Calculated properties

SCC-DFTB (tight binding) predicts that the (311) surface of silver (7.3 Å thick) has an average DOS within approximately ±0.2 eV of the Fermi level of 0.336 states/eV per atom.
SOGGA gives a slab model of the (10-10) surface of RhPdAs (≈11-Å-thick layer with the outermost Pd substituted by Pt, indices in the ordered crystal's lattice basis) an average DOS within approximately ±0.2 eV of the Fermi level of 0.410 states/eV per atom.
DFT (PBEsol) gives a slab model of the (100) surface of Sc6CN2 (≈14-Å-thick layer with the outermost Sc substituted by Al, indices in the ordered crystal's lattice basis) an average DOS within approximately ±0.2 eV of the Fermi level of 0.515 states/eV per atom.
DFT (PBEsol) predicts that the (110) surface of tetragonal Y4RuCu3 (P4/mmm) (4.8 Å thick) has an average DOS within approximately ±0.2 eV of the Fermi level of 0.838 states/eV per atom.
HSE12s predicts that the (10-10) surface of hexagonal Zr3PtCu2Al3 (P-62m) (17.0 Å thick) has an average DOS within approximately ±0.2 eV of the Fermi level of 0.424 states/eV per atom.
DFT (PBEsol) predicts that hexagonal MgIn2 (P-62m) (remark: doubtful) has an average DOS within approximately ±0.2 eV of the Fermi level of 0.455 states/eV per atom.
HSE06 hybrid DFT predicts that a (100) film of Ba3Al2Sn2 (about 11 Å thick, with Cd for the outermost Al) has an average DOS within approximately ±0.2 eV of the Fermi level of 0.616 states/eV per atom.
r2SCAN meta-GGA predicts that the (11-20) surface of trigonal Ag5Cu (P-3m1) (8.5 Å thick) (remark: doubtful) has an average DOS within approximately ±0.2 eV of the Fermi level of 0.205 states/eV per atom.
DFT-LDA gives rhombohedral YNi2CuGa4 (R-3m) an average DOS within approximately ±0.2 eV of the Fermi level of 0.440 states/eV per atom.
HSE06 hybrid DFT predicts that CaAu2In (P63/mmc) has an average DOS within approximately ±0.2 eV of the Fermi level of 0.327 states/eV per atom.
optB88-vdW predicts that the (100) surface of CaY2As2 (P4/mbm) (3.9 Å film) has an average DOS within approximately ±0.2 eV of the Fermi level of 1.466 states/eV per atom.
HSE06 hybrid DFT predicts that a slab model of the (110) surface of LaYRuCu (~7 Å thick, outermost Cu replaced by Ni) (remark: doubtful) has an average DOS within approximately ±0.2 eV of the Fermi level of 0.445 states/eV per atom.
DFT-LDA gives the (100) surface of CaScTiPt2 (I-4m2) (10.9 Å film) an average DOS within approximately ±0.2 eV of the Fermi level of 1.095 states/eV per atom.
r2SCAN meta-GGA gives the (001) surface of monoclinic Sc2Zr2N3 (C2/m) (10.9 Å thick) an average DOS within approximately ±0.2 eV of the Fermi level of 0.528 states/eV per atom.
r2SCAN meta-GGA predicts that the (001) surface of tetragonal PtNi2 (I41/amd) (5.5 Å thick) has an average DOS within approximately ±0.2 eV of the Fermi level of 1.152 states/eV per atom and a highest spin moment of any atom of 0.987 μB.
HSE06 hybrid DFT gives the (101) surface of tetragonal Ta2Al (I4/mcm) (9.9 Å thick) an average DOS within approximately ±0.2 eV of the Fermi level of 0.612 states/eV per atom.